Calculated properties

With DD-PBE0 on HSE06 geometries, we obtain for chromium at the gallium position in beta-gallium(III) oxide (charge +2, spin 1/2, on the Ga site with 4 O at a mean 1.84 Å, about Cs symmetry, nucleus: Ga with 4 O at 1.82 to 1.92 Å, 3.06 Å from the atom with the most spin, mean of 2 alike) (remark: the isotropic part lacks core polarization) an isotropic ⁶⁹Ga hyperfine coupling a of 36.8 MHz and an axial ⁶⁹Ga hyperfine coupling b (A∥ = a + 2b) of 3.25 MHz. With PBEsol on HSE06 geometries, we obtain for a vacancy of Ga next to a vacancy of N in wurtzite GaN in P63mc (charge -1, spin 1/2, about C1 symmetry, nucleus: Ga with 4 N at 1.93 to 1.95 Å, 1.93 Å from the atom with the most spin) (remark: the isotropic part lacks core polarization) an isotropic ⁶⁹Ga hyperfine coupling a of -72.0 MHz and an axial ⁶⁹Ga hyperfine coupling b (A∥ = a + 2b) of 3.08 MHz.